First-principles data

MnIn31As31Te (R3m) by r²SCAN+rVV10 -> calculated density 5.58 g cm⁻³, energy relative to competing phases 6 meV per atom, atomization energy per atom 3.22 eV atom⁻¹, DOS(EF) 0.00 per eV per atom
SrAl2Ge2 (P63/mmc) by r2SCAN -> calculated density 4.11 g cm⁻³, atomization energy per atom 3.81 eV atom⁻¹, DOS(EF) 0.05 per eV per atom
W2TeS3 (P63/mmc) by r²SCAN+rVV10 -> calculated density 8.12 g cm⁻³, energy relative to competing phases 26 meV per atom, atomization energy per atom 5.44 eV atom⁻¹
HfWSe4Cl2 (C2) by r²SCAN+rVV10 -> calculated density 6.56 g cm⁻³, energy relative to competing phases 27 meV per atom, atomization energy per atom 4.73 eV atom⁻¹
RaBaWO5 (Pnma) by r2SCAN -> calculated density 8.25 g cm⁻³, energy relative to competing phases -4 meV per atom, atomization energy per atom 6.12 eV atom⁻¹
defect chalcopyrite HgGa2S4 (I-4) by r²SCAN+rVV10 -> calculated density 4.97 g cm⁻³, energy relative to competing phases -26 meV per atom, atomization energy per atom 3.41 eV atom⁻¹; vs measured: density = 4.95 g/cm³ (direct experimental density, not x-ray)
Mg2Ir6B (Fm-3m) by r2SCAN -> calculated density 16.04 g cm⁻³, energy relative to competing phases 43 meV per atom, atomization energy per atom 6.13 eV atom⁻¹, DOS(EF) 0.71 per eV per atom
Ba16Sr16Mg15SiP32 (Cm) by LAK -> calculated density 3.53 g cm⁻³, energy relative to competing phases 75 meV per atom
calcite-type ScBO3 (R-3c) by r2SCAN -> calculated density 3.44 g cm⁻³, energy relative to competing phases -24 meV per atom, atomization energy per atom 7.00 eV atom⁻¹; vs measured: density = 3.45 g/cm³ (calcite type)
Mg4NbRh4Zn (Cmmm) by r2SCAN -> calculated density 6.94 g cm⁻³, energy relative to competing phases 28 meV per atom, atomization energy per atom 4.16 eV atom⁻¹, DOS(EF) 0.23 per eV per atom
Ba3PtZrSe2S4 (Cc) by r2SCAN -> calculated density 5.40 g cm⁻³, energy relative to competing phases 57 meV per atom, atomization energy per atom 5.01 eV atom⁻¹
Ca2HfTiO6 (R-3) by r2SCAN -> calculated density 5.21 g cm⁻³, energy relative to competing phases 55 meV per atom, atomization energy per atom 6.72 eV atom⁻¹